Within r²SCAN+rVV10 shifted to the HSE06 gap, C24H24N2O2 (space group P-1) is found to have a 589 nm absorption coefficient due to k-conserving transitions of 6.9 per μm.
Within r²SCAN+rVV10 shifted to the HSE06 gap, NaPSe₄ (space group #40) is found to have a 589 nm absorption coefficient due to k-conserving transitions of 31 per μm.
Within r²SCAN+rVV10 shifted to the HSE06 gap, PbTe (space group #139) is found to have a 589 nm absorption coefficient due to k-conserving transitions of 33 per μm.
LaTiS₃ (space group #62) was studied in r²SCAN shifted to the HSE06 gap, where its 589 nm absorption coefficient due to k-conserving transitions equals 22 per μm.
Within r²SCAN+rVV10 shifted to the HSE06 gap, MgPuBr₄ (space group #10) is found to have a 589 nm absorption coefficient due to k-conserving transitions of 13 per μm.
Within r²SCAN+rVV10 shifted to the HSE06 gap, ErW(CN)₈·4H₂O (space group #129) (remark: 4f levels left out) is found to have a 589 nm absorption coefficient due to k-conserving transitions of 4.3 per μm.
RbPt(SO4)2 (space group P-1) was studied in r²SCAN shifted to the HSE06 gap, where its 589 nm absorption coefficient due to k-conserving transitions equals 18 per μm.
Within r²SCAN+rVV10 shifted to the HSE06 gap, BaLaMnTe₄ (space group #11) is found to have a 589 nm absorption coefficient due to k-conserving transitions of 14 per μm.
Within r²SCAN shifted to the HSE06 gap, SrAg2F11 (space group I4/mcm) is found to have a 589 nm absorption coefficient due to k-conserving transitions of 43 per μm.
Within r²SCAN shifted to the HSE06 gap, Li₄RuIrO₆ (space group #5) is found to have a 589 nm absorption coefficient due to k-conserving transitions of 26 per μm.
Within r²SCAN+rVV10 shifted to the HSE06 gap, Nb₃SBr₇ (space group #156) is found to have a 589 nm absorption coefficient due to k-conserving transitions of 5.5 per μm.
Within r²SCAN+rVV10 shifted to the HSE06 gap, CsAu₂As (space group #63) is found to have a 589 nm absorption coefficient due to k-conserving transitions of 12 per μm.